Na2AgSb (space group Cmcm, #63) (at 300 K) was studied in r2SCAN+rVV10, where its phonon frequency below which 50% of the heat is carried for a grain size of 100 nm equals 38 cm⁻¹ and its phonon frequency below which 90% of the heat is carried for a grain size of 100 nm equals 117 cm⁻¹.
ScAlCO (space group P63mc, #186) (at 300 K) was studied in r²SCAN, where its phonon frequency below which 50% of the heat is carried for a grain size of 100 nm equals 183 cm⁻¹ and its phonon frequency below which 90% of the heat is carried for a grain size of 100 nm equals 336 cm⁻¹.
Within r²SCAN, Ca6HfO8 (space group Fm-3m, #225) (at 300 K) is found to have a phonon frequency below which 50% of the heat is carried for a grain size of 100 nm of 91 cm⁻¹ and a phonon frequency below which 90% of the heat is carried for a grain size of 100 nm of 260 cm⁻¹.
Bi2Ge2Te5 (space group R3m, #160) (at 300 K) was studied in r2SCAN+rVV10, where its phonon frequency below which 50% of the heat is carried for a grain size of 100 nm equals 42 cm⁻¹ and its phonon frequency below which 90% of the heat is carried for a grain size of 100 nm equals 91 cm⁻¹.
Within r²SCAN, CoCr2Se4 (space group C2/m) (at 600 K) is found to have a phonon frequency below which 50% of the heat is carried for a grain size of 100 nm of 65 cm⁻¹ and a phonon frequency below which 90% of the heat is carried for a grain size of 100 nm of 145 cm⁻¹.
Within r²SCAN, Tb3ONSe2 (space group C2/m) (at 300 K) is found to have a phonon frequency below which 50% of the heat is carried for a grain size of 100 nm of 70 cm⁻¹ and a phonon frequency below which 90% of the heat is carried for a grain size of 100 nm of 165 cm⁻¹.
MgMn(CO3)2 (space group R-3, #148) (at 300 K) was studied in r2SCAN+U, where its phonon frequency below which 50% of the heat is carried for a grain size of 100 nm equals 121 cm⁻¹ and its phonon frequency below which 90% of the heat is carried for a grain size of 100 nm equals 256 cm⁻¹.
Cu2PdO4 (space group P-1, #2) (at 600 K) was studied in r²SCAN, where its phonon frequency below which 50% of the heat is carried for a grain size of 100 nm equals 97 cm⁻¹ and its phonon frequency below which 90% of the heat is carried for a grain size of 100 nm equals 229 cm⁻¹.
Within r²SCAN, Ru4Si3 (space group Pnma, #62) (at 300 K) is found to have a phonon frequency below which 50% of the heat is carried for a grain size of 100 nm of 81 cm⁻¹ and a phonon frequency below which 90% of the heat is carried for a grain size of 100 nm of 199 cm⁻¹.
hexagonal zinc indium sulfide (space group P-3m1, #164) (at 300 K) was studied in r2SCAN+rVV10, where its phonon frequency below which 50% of the heat is carried for a grain size of 100 nm equals 59 cm⁻¹ and its phonon frequency below which 90% of the heat is carried for a grain size of 100 nm equals 93 cm⁻¹.
Within r2SCAN+U, ScGa2MoO6 (space group C2/c, #15) (at 300 K) is found to have a phonon frequency below which 50% of the heat is carried for a grain size of 100 nm of 97 cm⁻¹ and a phonon frequency below which 90% of the heat is carried for a grain size of 100 nm of 243 cm⁻¹.
K3NaTh2O6 (space group C2/c, #15) (at 300 K) was studied in r²SCAN, where its phonon frequency below which 50% of the heat is carried for a grain size of 100 nm equals 51 cm⁻¹ and its phonon frequency below which 90% of the heat is carried for a grain size of 100 nm equals 323 cm⁻¹.
Ba2Zn2As2O (space group C2/m, #12) (at 300 K) was studied in r²SCAN, where its phonon frequency below which 50% of the heat is carried for a grain size of 100 nm equals 54 cm⁻¹ and its phonon frequency below which 90% of the heat is carried for a grain size of 100 nm equals 117 cm⁻¹.
X1-erbium monosilicate (at 300 K) was studied in r²SCAN, where its phonon frequency below which 50% of the heat is carried for a grain size of 100 nm equals 64 cm⁻¹ and its phonon frequency below which 90% of the heat is carried for a grain size of 100 nm equals 277 cm⁻¹.
CuMg2InS4 (space group I-42m) (at 300 K) was studied in r²SCAN, where its phonon frequency below which 50% of the heat is carried for a grain size of 100 nm equals 56 cm⁻¹ and its phonon frequency below which 90% of the heat is carried for a grain size of 100 nm equals 135 cm⁻¹.
Within r²SCAN, Ba2SrSc2O6 (space group I4/mmm, #139) (at 600 K) is found to have a phonon frequency below which 50% of the heat is carried for a grain size of 100 nm of 87 cm⁻¹ and a phonon frequency below which 90% of the heat is carried for a grain size of 100 nm of 372 cm⁻¹.
Sc6MoO12 (space group R-3) (at 300 K) was studied in r²SCAN, where its phonon frequency below which 50% of the heat is carried for a grain size of 100 nm equals 88 cm⁻¹ and its phonon frequency below which 90% of the heat is carried for a grain size of 100 nm equals 283 cm⁻¹.
Ca2HfSnN4 (space group P2/m) (at 300 K) was studied in r²SCAN, where its phonon frequency below which 50% of the heat is carried for a grain size of 100 nm equals 133 cm⁻¹ and its phonon frequency below which 90% of the heat is carried for a grain size of 100 nm equals 299 cm⁻¹.
BaSm2O4 (space group Pnma, #62) (at 600 K) was studied in r²SCAN, where its phonon frequency below which 50% of the heat is carried for a grain size of 100 nm equals 63 cm⁻¹ and its phonon frequency below which 90% of the heat is carried for a grain size of 100 nm equals 143 cm⁻¹.
Ba2OTe (space group P4/nmm) (at 600 K) was studied in r2SCAN+rVV10, where its phonon frequency below which 50% of the heat is carried for a grain size of 100 nm equals 50 cm⁻¹ and its phonon frequency below which 90% of the heat is carried for a grain size of 100 nm equals 135 cm⁻¹.
LaRhTeO6 (space group P-31c) (at 300 K) was studied in r²SCAN, where its phonon frequency below which 50% of the heat is carried for a grain size of 100 nm equals 84 cm⁻¹ and its phonon frequency below which 90% of the heat is carried for a grain size of 100 nm equals 284 cm⁻¹.
Within r2SCAN+U, chromium(II) phosphate (space group P21/c, #14) (at 300 K) is found to have a phonon frequency below which 50% of the heat is carried for a grain size of 100 nm of 85 cm⁻¹ and a phonon frequency below which 90% of the heat is carried for a grain size of 100 nm of 213 cm⁻¹.
holmium orthoferrite perovskite (at 600 K) was studied in r2SCAN+U, where its phonon frequency below which 50% of the heat is carried for a grain size of 100 nm equals 68 cm⁻¹ and its phonon frequency below which 90% of the heat is carried for a grain size of 100 nm equals 339 cm⁻¹.
Within r2SCAN+U, Na4NiTeO6 (space group P-1, #2) (at 600 K) is found to have a phonon frequency below which 50% of the heat is carried for a grain size of 100 nm of 80 cm⁻¹ and a phonon frequency below which 90% of the heat is carried for a grain size of 100 nm of 272 cm⁻¹.
Within r2SCAN+rVV10, Ba4Fe2S4I5 (space group I4/m, #87) (at 600 K) is found to have a phonon frequency below which 50% of the heat is carried for a grain size of 100 nm of 40 cm⁻¹ and a phonon frequency below which 90% of the heat is carried for a grain size of 100 nm of 181 cm⁻¹.
NiCo(TeO3)2 (space group C2, #5) (at 300 K) was studied in r2SCAN+U, where its phonon frequency below which 50% of the heat is carried for a grain size of 100 nm equals 54 cm⁻¹ and its phonon frequency below which 90% of the heat is carried for a grain size of 100 nm equals 237 cm⁻¹.
Within r²SCAN, IrSiTe (space group P21/c, #14) (at 600 K) is found to have a phonon frequency below which 50% of the heat is carried for a grain size of 100 nm of 81 cm⁻¹ and a phonon frequency below which 90% of the heat is carried for a grain size of 100 nm of 128 cm⁻¹.
Within r²SCAN, Ba3Ho2Cu2PtO10 (space group C2/m, #12) (at 600 K) is found to have a phonon frequency below which 50% of the heat is carried for a grain size of 100 nm of 56 cm⁻¹ and a phonon frequency below which 90% of the heat is carried for a grain size of 100 nm of 296 cm⁻¹.
Na3Ca2TaO6 (space group Fddd, #70) (at 600 K) was studied in r²SCAN, where its phonon frequency below which 50% of the heat is carried for a grain size of 100 nm equals 73 cm⁻¹ and its phonon frequency below which 90% of the heat is carried for a grain size of 100 nm equals 254 cm⁻¹.
Within r2SCAN+rVV10, CaLaAsTe (space group R3m) (at 600 K) is found to have a phonon frequency below which 50% of the heat is carried for a grain size of 100 nm of 61 cm⁻¹ and a phonon frequency below which 90% of the heat is carried for a grain size of 100 nm of 110 cm⁻¹.
Within r2SCAN+rVV10, BaMnSe2 (space group P21/c, #14) (at 300 K) is found to have a phonon frequency below which 50% of the heat is carried for a grain size of 100 nm of 41 cm⁻¹ and a phonon frequency below which 90% of the heat is carried for a grain size of 100 nm of 109 cm⁻¹.
Within r²SCAN, LaGa3(BO3)4 (space group R32, #155) (at 300 K) is found to have a phonon frequency below which 50% of the heat is carried for a grain size of 100 nm of 94 cm⁻¹ and a phonon frequency below which 90% of the heat is carried for a grain size of 100 nm of 221 cm⁻¹.